lithium niobium oxide (Li2NbO3) (P-1, #2) by r2SCAN meta-GGA → net spin moment 0.00 μB per atom
calcite-type ScBO3 (R-3c), Mg on Sc's site, in the growth that favours it most by r²SCAN with HSE06 band edges (remark: further charges may be stable) → defect formation energy E^f for a mid-gap Fermi level -0.15 eV
platinum silver boride (Pt2AgB) (Cmcm, #63) by r2SCAN meta-GGA → magnitude of C_Q(B) 0.273 MHz, highest B NQR frequency 0.138 MHz
Co4AlGe3 (R3) by r²SCAN+SOC → magnetocrystalline anisotropy constant -0.093 MJ/m³, magneto-crystalline anisotropy energy E_MCA -0.014 meV per magnetic atom
Sr6MgAu intermetallic (Amm2, #38) by r2SCAN meta-GGA → EFG asymmetry parameter η at the Mg site 0.20, main component V_zz of the EFG tensor at Au 11.8 ×10²¹ V/m², EFG asymmetry parameter η at the Au site 0.00
MnCo5 intermetallic (P-62m, #189) by r²SCAN+SOC → m_L(Mn) with spins along the c direction 0.019 μ_B, Mn orbital moment for magnetization along the a axis 0.019 μ_B
LaPd6Au intermetallic (P4/mmm, #123), 197Au Mössbauer parameters by r2SCAN meta-GGA → quadrupolar splitting for Au -0.34 mm/s, main component V_zz of the EFG tensor at Au -3.21 ×10²¹ V/m², EFG asymmetry parameter η at the Au site 0.00
Sr6AuZn intermetallic (I4/mmm, #139) by r2SCAN meta-GGA → PDOS(E_F) of strontium 4d orbitals per eV per atom of Sr 0.54, PDOS(E_F) of gold 5d orbitals per eV per atom of Au 0.054, PDOS(E_F) of zinc 3d orbitals per eV per atom of Zn 0.005
lanthanum chromium nitride (La2CrN3) (Immm, #71) by r2SCAN meta-GGA → AFM ordering temperature (T_N) 529 K
La3BiO3 (C2/m) by r²SCAN+SOC (remark: The undoped crystal's own electrons and holes change the coefficient by 10 μV/K or more up to 10¹⁸ per cm³ at 600 K and up to 10¹⁹ at 900 K, and the second set's often at heavier doping and lower temperature too. Those values hang on the gap, and on giving electrons and holes the same relaxation time. r2SCAN usually makes a gap too narrow) → intrinsic Seebeck coefficient at 300 K 710 μV/K
V4Ir2CN (P-3m1, #164) by r2SCAN meta-GGA → main component V_zz of the EFG tensor at Ir -15.0 ×10²¹ V/m², EFG asymmetry parameter η at the Ir site 0.00, magnitude of C_Q(Ir) 295 MHz, highest Ir NQR frequency 148 MHz
sodium gold thallium arsenide (Na2Au3TlAs2) (R-3m, #166), 197Au Mössbauer parameters by r2SCAN meta-GGA → quadrupolar splitting for Au -3.75 mm/s, main component V_zz of the EFG tensor at Au -35.1 ×10²¹ V/m², EFG asymmetry parameter η at the Au site 0.19
thallium copper tin sulfide (Tl2Cu2SnS4) (Ibam, #72), structure from r2SCAN relaxation by G₀W₀@r²SCAN, plus r²SCAN's shift by spin-orbit coupling → computed minimum direct energy gap 1.48 eV
CaCu3Ga2Ru2O12 (C2/m, #12) by r2SCAN meta-GGA → Curie temperature T_C 318 K, magnetic transition temperature from mean-field theory (MFT) 455 K, θ_CW -227 K, total magnon bandwidth W_mag 406 meV, spin stiffness D 823 meV Å², exchange stiffness A 4.9 pJ/m
AlTi4N3 MAX phase, conduction electrons by r²SCAN+SOC (remark: The undoped crystal's own electrons and holes change the coefficient by 10 μV/K or more up to 10²¹ per cm³ at 300 K, up to 10²¹ at 600 K and up to 10²¹ at 900 K, and the second set's often at heavier doping and lower temperature too. Those values hang on the overlap, and on giving electrons and holes the same relaxation time. r2SCAN can close a real gap. HSE06 gives these bands no gap) → maximum power factor divided by relaxation time at 300 K 13 ×10¹⁰ W/(m K² s), maximum power factor divided by relaxation time at 600 K 26 ×10¹⁰ W/(m K² s), maximum power factor divided by relaxation time at 900 K 32 ×10¹⁰ W/(m K² s)
iridium platinum zinc silicide (IrPtZn4Si2) (P-6m2, #187), 193Ir Mössbauer parameters by r2SCAN meta-GGA → quadrupolar splitting for Ir 1.75 mm/s, main component V_zz of the EFG tensor at Ir 11.4 ×10²¹ V/m², EFG asymmetry parameter η at the Ir site 0.00